DFT results

[PBEsol] Cu2MgSiSSe3 (Cm), Cm chemical order, 67% hetero-pairs: volume = 20.7 Å³ per atom
[optB86b-vdW] zinc-blende InP (F-43m), +2.25% shear strain between [001] and [110]: hole mass (harmonic mean over directions) = 0.096 m_e, energy relative to the unstrained cell = 1.685 meV/atom, shear stress = 0.925 GPa [expt.: unstrained InP (F-43m): hole mass = 0.6 m_e (298 K, density-of-states)]
[r²SCAN] Al2Mg4Y3 (C2/m), at the lattice parameters of Y3In4Al2: mean distance to the nearest neighbour = 2.885 Å, mean distance from the Mg site to its 3 nearest neighbours = 2.776 Å
[GW (G₀W₀@HSE06)] CsScTe2 (P63/mmc): theoretical band gap = 2.05 eV